Computed values

| compound | case | method | remark | result |
|---|---|---|---|---|
| a parallel bilayer of H-MoTe2 midway between AbA BcB and AbA CaC stacking | under a vertical pressure of 1 GPa, sites lettered from the bottom, anions in capitals | rev-vdW-DF2 | not checked against measurements; sensitive to the choice of valence shells | energy (enthalpy) relative to AbA BcB stacking 32.36 meV per unit cell; interlayer spacing between the facing atomic planes 3.442 Å |
| 2L MoSe₂ (R-type, midpoint of the AbA BcB → AbA CaC path) | under a vertical pressure of 8 GPa, sites lettered from the bottom, anions in capitals | rev-vdW-DF2 | not checked against measurements; sensitive to the choice of valence shells | energy (enthalpy) relative to AbA BcB stacking 67.49 meV per unit cell; interlayer spacing between the facing atomic planes 2.744 Å |
| 2L WSe₂ (R-type, midpoint of the AbA BcB → AbA CaC path) | under a vertical pressure of 8 GPa, sites lettered from the bottom, anions in capitals | rev-vdW-DF2 | not checked against measurements; sensitive to the choice of valence shells | energy (enthalpy) relative to AbA BcB stacking 65.62 meV per unit cell; interlayer spacing between the facing atomic planes 2.771 Å |
| a parallel bilayer of WS2 with its upper layer shifted 1/6 of the cell's long diagonal from AbA AbA stacking | under a vertical pressure of 4 GPa, sites lettered from the bottom, anions in capitals, AbA BcB is at 1/3 | r²SCAN+rVV10 | not checked against measurements | energy (enthalpy) relative to AbA BcB stacking 110.50 meV per unit cell; interlayer spacing between the facing atomic planes 3.108 Å; electrostatic potential step (vacuum above minus below) -20.4 mV |
| a parallel bilayer of MoS2 in AbA AbA stacking | under a vertical pressure of 8 GPa, sites lettered from the bottom, anions in capitals | r²SCAN+rVV10 | not checked against measurements | energy (enthalpy) relative to AbA BcB stacking 313.07 meV per unit cell; interlayer spacing between the facing atomic planes 3.158 Å |